Computed values

## pristine Ta(110), surface Ta atom (bonded to 10 Ta, and to F of the adsorbate; 0.1 Å above the adsorbate-free surface's top heavy atom; one of 2 alike) beside reacted HF (split into F (on Ta) and H (on Ta)), coverage 0.81 per nm²
r2SCAN on r2SCAN+rVV10 geometries results
remark: other products may be lower
ground-state Bader charge of Ta: 0.10 e
Q_Bader of Ta (final state, incl. core-hole charge): -0.56 e

## clean (100) facet of the cubic polymorph of TaN (distorted structure), surface Ta atom (bonded to 5 N, and to Cl of the adsorbate; 0.5 Å below the adsorbate-free surface's top heavy atom; one of 3 alike) beside reacted PCl3 (split into P (on N and Ta) and 3 × Cl (on Ta)), coverage 0.65 per nm²
r2SCAN on r2SCAN+rVV10 geometries results
remark: the thin slab distorts; the surface is metastable, as it has a lower form; other products may be lower
ground-state Bader charge of Ta: 2.04 e
Q_Bader of Ta (final state, incl. core-hole charge): 1.53 e
highest minus lowest initial-state Ta 4f7/2 core-level shift (CLS) among like atoms: 0.09 eV